First-principles data

Within r2SCAN+SOC, neutral V_{Au} (site 3 of 3) in tetragonal Sr2Au4ZnGe3 (P-4m2) (30 atoms/cell) is found to have a density of states within about 0.4 eV of the Fermi level of 0.380 states/eV per atom. Within r2SCAN+SOC, the (110) surface of Cs2GeBr6 (Fm-3m) (11.3 Å film) (remark: doubtful: it includes the strain energy of another functional's geometry) is found to have a surface energy of 0.11 J/m2. the trigonal CsNaPH (11-20) surface (P3m1) (20.3 Å slab) was studied in rMS-RPBEl, where its electron affinity equals 1.35 eV. Within r2SCAN+D3(BJ)-ATM, the rhombohedral MgCu2Zn4 (0001) surface (R-3m) (6.2 Å slab) is found to have a work function of 4.16 eV.